free-standing (010) slab of nonpolar orthorhombic (Pbcn) ZrO2 with 6 cation layers, Miller indices referred to a 5.0 × 5.6 × 5.2 Å cell, 2 H2O adsorbed per 26 Å² surface cell on each side / r2SCAN+rVV10 (remark: not checked against measurements; the Pbcn crystal isn't quite a minimum; it may have no barrier to the lower form; only metastable) / mean bond length in cation layer 1 (counted from the surface, mean of both faces): 2.095 Å / mean bond length in cation layer 2 (counted from the surface, mean of both faces): 2.096 Å / mean bond length in cation layer 3 (counted from the surface, mean of both faces): 2.096 Å
freestanding (101)-oriented Hf0.5Zr0.5O2 thin film 8 cation layers thick, cut from the ferroelectric orthorhombic Pca2_1 phase, polar axis c, Hf and Zr in alternate planes, with 1 × (3 O replaced by 2 N) on each face per 37 Å² cell, faces named by its polarization as cut / r2SCAN+rVV10 (remark: not checked against measurements; the film left that phase as it relaxed, and what it became depends on the search) / mean bond length in cation layer 1 (counted from the polarization's positive face): 2.057 Å / mean bond length in cation layer 2 (counted from the polarization's positive face): 2.149 Å / mean bond length in cation layer 3 (counted from the polarization's positive face): 2.137 Å / mean bond length in cation layer 4 (counted from the polarization's positive face): 2.104 Å / mean bond length in cation layer 5 (counted from the polarization's positive face): 2.107 Å / mean bond length in cation layer 6 (counted from the polarization's positive face): 2.139 Å
unsupported GaN(110) film (NaCl structure, Fm-3m, 10 cation layers), (2×2) cell, 3 H2O(ads)/50 Å² on each side / r2SCAN+rVV10 (remark: not checked against measurements; the film's outer layers changed phase) / mean bond length in cation layer 1 (counted from the surface, mean of both faces): 1.921 Å / mean bond length in cation layer 2 (counted from the surface, mean of both faces): 1.962 Å / mean bond length in cation layer 3 (counted from the surface, mean of both faces): 2.087 Å / mean bond length in cation layer 4 (counted from the surface, mean of both faces): 2.094 Å / mean bond length in cation layer 5 (counted from the surface, mean of both faces): 2.107 Å
free-standing 4-cation-layer film of hexagonal P-3m1 La2O3 with (0001) faces, 2 added peroxo O on every face per 53 Å² cell, 2×2 surface cell, indices w.r.t. the 3.9 × 3.9 × 6.1 Å cell / r2SCAN+rVV10 (remark: not checked against measurements) / mean bond length in cation layer 1 (counted from the surface, mean of both faces): 2.422 Å / mean bond length in cation layer 2 (counted from the surface, mean of both faces): 2.444 Å
free-standing (001) slab of tetragonal (P42/nmc) HfO2 with 6 cation layers, indices based on a 3.6 × 3.6 × 5.2 Å unit cell, +3% in-plane biaxial strain, no adsorbates / r2SCAN+rVV10 (remark: not checked against measurements; it may have no barrier to the lower form; only metastable) / mean bond length in cation layer 1 (counted from the surface, mean of both faces): 2.039 Å / mean bond length in cation layer 2 (counted from the surface, mean of both faces): 2.103 Å / mean bond length in cation layer 3 (counted from the surface, mean of both faces): 2.128 Å